Simulation summary

CuNaF3 [P21/c, #14], (001) facet, outermost layer Na, subsurface F by r2SCAN meta-GGA → E_surf 0.56 J m⁻²
Pt3Ta2S8 [Pbam, #55], (010) facet, outermost layer S, subsurface Pt and S by r2SCAN meta-GGA → E_surf 0.25 J m⁻²
orthorhombic CoSb2, (010) facet, outermost layer Sb, subsurface Co by r2SCAN meta-GGA → E_surf 1.10 J m⁻²
Al4Sr [I4/mmm, #139], (001) facet, outermost layer half a plane of Sr, subsurface Al by r2SCAN meta-GGA → E_surf 1.08 J m⁻²
Au2ZnF8 [P21/c, #14], (011) facet, outermost layer F, subsurface F, Au, F and F by r2SCAN meta-GGA → E_surf 0.27 J m⁻²
C15 Fe2Gd [Fd-3m, #227], (111) facet, outermost layer half a plane of Fe, subsurface Gd by r2SCAN meta-GGA → E_surf 1.49 J m⁻²
SrPd2Sb2 [P4/nmm], (100) surface, ending in SrPd2Sb2 over SrPd2Sb2 by r2SCAN meta-GGA → E_surf 0.69 J m⁻²
InSb2S4F [C2/m, #12], (10-1) facet, outermost layer S, subsurface SbF by r²SCAN+rVV10 → E_surf 0.22 J m⁻²